Computed values

compound	symmetry	system	theory	remark	result
monoclinic ZrO₂	-	substitutional silicon impurity at the zirconium site, charge -1, spin 1/2, about C1 symmetry, nucleus: O with 3 Zr at 2.08 to 2.14 Å, 2.83 Å from the atom with the most spin	DD-PBE0 on HSE06 geometries	-	¹⁷O Fermi contact term -39.0 MHz; uniaxial hyperfine constant b of the oxygen-17 nucleus (A∥ = a + 2b) -3.87 MHz; nuclear quadrupole coupling constant of ¹⁷O 0.84 MHz; Voronoi atomic spin population ρ 0.047 electrons
α-Al₂O₃	R3̄c	substitutional arsenic impurity at the oxygen site, charge 0, spin 1/2, about C2 symmetry, nucleus: O with 4 Al at 1.86 to 2.05 Å, 2.74 Å from the atom with the most spin, mean of 2 alike	HSE06 hybrid DFT	-	¹⁷O Fermi contact term -12.3 MHz; uniaxial hyperfine constant b of the oxygen-17 nucleus (A∥ = a + 2b) -4.47 MHz; nuclear quadrupole coupling constant of ¹⁷O 3.50 MHz; asymmetry of the EFG tensor 0.20; Voronoi atomic spin population ρ 0.030 electrons; PAW-sphere s spin population of the atom 0.002 electrons
alpha-quartz SiO₂	-	substitutional iron impurity at the silicon site, charge +1, spin 3/2, about C2 symmetry, nucleus: O with 2 Si at 1.60 to 1.63 Å, 3.5 Å from the atom with the most spin, mean of 2 alike	HSE06 hybrid DFT	-	¹⁷O Fermi contact term -1.04 MHz; uniaxial hyperfine constant b of the oxygen-17 nucleus (A∥ = a + 2b) -0.36 MHz; nuclear quadrupole coupling constant of ¹⁷O -5.44 MHz; asymmetry of the EFG tensor 0.25; Voronoi atomic spin population ρ 0.003 electrons; p contribution to the site's PAW-sphere spin magnetisation 0.002 electrons
monoclinic Ga₂O₃	-	silicon-oxygen pair (Si_Ga–Oᵢ), charge 0, spin 1/2, on the Ga site with 4 O at a mean 1.84 Å, about C1 symmetry, nucleus: O with 3 Ga at 1.84 to 1.93 Å, 2.18 Å from the atom with the most spin	PBEsol on HSE06 geometries	this charge is never the stable one	¹⁷O Fermi contact term -30.3 MHz; uniaxial hyperfine constant b of the oxygen-17 nucleus (A∥ = a + 2b) -23.8 MHz; nuclear quadrupole coupling constant of ¹⁷O 4.19 MHz; Voronoi atomic spin population ρ 0.141 electrons
ZnO	-	copper-vacancy pair (Cu_Zn–v_Zn), charge 0, spin 3/2, about C1 symmetry, nucleus: O with 3 Zn at 2.00 to 2.01 Å, 3.89 Å from the atom with the most spin	PBEsol on HSE06 geometries	another electronic state than HSE06's; sensitive to the k-mesh	¹⁷O Fermi contact term -4.63 MHz; uniaxial hyperfine constant b of the oxygen-17 nucleus (A∥ = a + 2b) -15.5 MHz; nuclear quadrupole coupling constant of ¹⁷O -1.41 MHz; Voronoi atomic spin population ρ 0.347 electrons
monoclinic HfO₂	P2₁/c	substitutional scandium impurity at the hafnium site, charge 0, spin 1/2, about C1 symmetry, nucleus: O with 2 Hf at 2.02 to 2.03 Å and 1 Sc at 2.14 Å, 2.75 Å from the atom with the most spin	PBEsol on HSE06 geometries	a lower, rearranged state exists	¹⁷O Fermi contact term -3.13 MHz; uniaxial hyperfine constant b of the oxygen-17 nucleus (A∥ = a + 2b) -9.74 MHz; nuclear quadrupole coupling constant of ¹⁷O 1.05 MHz; Voronoi atomic spin population ρ 0.062 electrons
ZnGaInO₄	P2/m	nitrogen-nitrogen pair (N_O–N_O), Ga and Zn ordered in rows, charge +3, spin 1/2, on the O site with 2 Ga and 2 Zn at a mean 1.99 Å and the O site with 1 Ga and 3 In at a mean 2.15 Å, about Cs symmetry, nucleus: O with 1 Zn at 1.94 Å and 3 In at 2.14 to 2.30 Å, 2.76 Å from the atom with the most spin, mean of 2 alike	PBEsol on HSE06 geometries	-	¹⁷O Fermi contact term 0.04 MHz; uniaxial hyperfine constant b of the oxygen-17 nucleus (A∥ = a + 2b) -3.92 MHz; nuclear quadrupole coupling constant of ¹⁷O 1.59 MHz; Voronoi atomic spin population ρ 0.024 electrons
zircon-type HfSiO₄	-	vacancy-hydrogen pair (v_O–Hᵢ), charge -2, spin 1/2, about C1 symmetry, nucleus: O with 1 Si at 1.62 Å and 2 Hf at 2.09 to 2.27 Å, 2.27 Å from the atom with the most spin	PBEsol on HSE06 geometries	-	¹⁷O Fermi contact term -5.26 MHz; uniaxial hyperfine constant b of the oxygen-17 nucleus (A∥ = a + 2b) -3.74 MHz; nuclear quadrupole coupling constant of ¹⁷O -2.89 MHz; Voronoi atomic spin population ρ 0.038 electrons
ordered Hf₀.₅Zr₀.₅O₂	Pc	substitutional lanthanum impurity at the zirconium site, polar orthorhombic phase, Hf and Zr in alternate (001) planes, charge +2, spin 3/2, about C1 symmetry, nucleus: O with 2 Hf at 2.09 to 2.32 Å, 1 Zr at 2.26 Å and 1 O at 2.29 Å, 2.81 Å from the atom with the most spin	PBEsol on HSE06 geometries	a lower, rearranged state exists; the ground state is unsure; the defect's images may have set the spin's place	¹⁷O Fermi contact term -9.11 MHz; uniaxial hyperfine constant b of the oxygen-17 nucleus (A∥ = a + 2b) -23.5 MHz; nuclear quadrupole coupling constant of ¹⁷O -6.86 MHz; Voronoi atomic spin population ρ 0.462 electrons
MgO	-	oxygen vacancy defect, charge +1, spin 1/2, about Oh symmetry, nucleus: O with 6 Mg at 2.09 to 2.11 Å, 4.65 Å from the atom with the most spin, mean of 12 alike	HSE06 hybrid DFT	-	¹⁷O Fermi contact term -1.09 MHz; uniaxial hyperfine constant b of the oxygen-17 nucleus (A∥ = a + 2b) -0.12 MHz; nuclear quadrupole coupling constant of ¹⁷O -0.06 MHz; Voronoi atomic spin population ρ 0.001 electrons